Computed values

GGA-PBEsol gives HfTiNiW3 (R3m, rhombohedral) a longitudinal sound speed in the polycrystalline material of 4.759 km s⁻¹, a polycrystalline transverse sound velocity of 2.338 km s⁻¹ and a θD from the mean sound velocity of 308.6 K.
HSE predicts that Cs2Sr2PBi (P4mm, tetragonal) (+3% biaxial strain in the (100) plane, other dimensions held) has a computed direct gap Eg,dir of 1.299 eV.
GGA-PBEsol gives SrLa2PbO6 (R-3) a lowest optical-branch frequency at the BZ center (negative for an imaginary mode) of 116.8 cm⁻¹, a mean electronic dielectric constant ε∞ of 4.668, an orientationally averaged refractive index in the long-wavelength limit of 2.160 and an optical anisotropy Δn (ne − no) of -0.040.
r²SCAN gives La2Cu3Ge (Pmm2, orthorhombic) a mass density of 6.944 g/cc, an average nearest-neighbor distance of 2.696 angstrom, a cell parameter a of 4.112 angstrom, a cell length b of 4.205 angstrom, a unit cell dimension c of 7.483 angstrom and a mean distance between the copper site and the 3 closest atoms of 2.465 angstrom.
optB86b-vdW+U+SOC predicts that Eu2PdPtGe6 (Amm2) has a density of states N(E) averaged over approximately EF ± 0.2 eV of 0.325 states/eV per atom, a largest on-site spin moment of 6.689 Bohr magnetons and a maximum magnitude of the site-projected orbital moment of 0.035 Bohr magnetons.
v2-sregTM predicts that Na2HgSnSSe3 (Cm) has a computed E_gap of 0.91 eV.
GGA-PBEsol gives Ta2Co (I4/mcm, tetragonal) (+2% biaxial strain in the (110) plane) a lowest optical-branch frequency at the BZ center (negative for an imaginary mode) of 95.79 cm⁻¹.
GGA-PBEsol predicts that Ti3Mn (Immm, orthorhombic) (remark: without LO-TO splitting) has an ω_max(Γ) of 271 cm⁻¹.